[DFT-r2SCAN] Ni2InO4 (No. 227): density = 6.43 g/cc, energy above the lowest-energy combination of other phases = 63 meV/atom, energy of cohesion = 4.63 eV per atom, DOS at the Fermi level = 0.45 per eV per atom
[DFT-r2SCAN] CsSc2OTeSe (P4mm): density = 4.73 g/cc, energy above the lowest-energy combination of other phases = 51 meV/atom, energy of cohesion = 4.91 eV per atom, DOS at the Fermi level = 0.43 per eV per atom
[r2SCAN+rVV10] KTaW6S14 (No. 174): density = 5.86 g/cc, energy above the lowest-energy combination of other phases = 0 meV/atom, energy of cohesion = 5.68 eV per atom
[r2SCAN+rVV10] Ca3PbSnAs2Se2 (P-3m1): density = 5.22 g/cc, energy above the lowest-energy combination of other phases = 6 meV/atom, energy of cohesion = 4.14 eV per atom
[r2SCAN+U+rVV10] Fe2Cr4O15 (No. 1): density = 3.01 g/cc, energy above the lowest-energy combination of other phases = 46 meV/atom
[r2SCAN+rVV10] KScSnS3 (No. 11): density = 3.41 g/cc, energy of cohesion = 4.51 eV per atom
[DFT-r2SCAN] HfRu3Al2 (P-3m1): density = 10.20 g/cc, energy above the lowest-energy combination of other phases = 23 meV/atom, energy of cohesion = 6.16 eV per atom, DOS at the Fermi level = 0.69 per eV per atom
[r2SCAN+rVV10] Ac2CoSi (No. 187): density = 7.55 g/cc, energy above the lowest-energy combination of other phases = 74 meV/atom, energy of cohesion = 4.71 eV per atom, DOS at the Fermi level = 0.71 per eV per atom
[DFT-r2SCAN] HgZnTi5N4 (P3m1): density = 7.25 g/cc, energy above the lowest-energy combination of other phases = 33 meV/atom, energy of cohesion = 5.51 eV per atom, DOS at the Fermi level = 0.54 per eV per atom
[r2SCAN+rVV10] Zn2Al4Cr3Te12 (No. 12): density = 5.19 g/cc, energy above the lowest-energy combination of other phases = 9 meV/atom, energy of cohesion = 3.35 eV per atom, DOS at the Fermi level = 0.33 per eV per atom
[r2SCAN+U] ZnMn12Al7Si11O44(AsO4) (P1): density = 4.31 g/cc, energy above the lowest-energy combination of other phases = 13 meV/atom
[DFT-r2SCAN] Y3TaN4 (No. 65): density = 7.90 g/cc, energy above the lowest-energy combination of other phases = 67 meV/atom, energy of cohesion = 6.68 eV per atom, DOS at the Fermi level = 0.21 per eV per atom
[revTPSS] B2 PdCu (No. 221): density = 10.89 g/cc, DOS at the Fermi level = 0.73 per eV per atom
[r2SCAN+rVV10] KSc3SnS6 (No. 11): density = 3.21 g/cc, energy above the lowest-energy combination of other phases = 45 meV/atom, energy of cohesion = 5.04 eV per atom
[r2SCAN+rVV10] Y3ScSb4 (Pm-3m): density = 5.80 g/cc, energy above the lowest-energy combination of other phases = 28 meV/atom, energy of cohesion = 4.86 eV per atom, DOS at the Fermi level = 0.11 per eV per atom
[DFT-r2SCAN] KTi4N5 (R-3m): density = 4.62 g/cc, energy of cohesion = 5.97 eV per atom, DOS at the Fermi level = 0.22 per eV per atom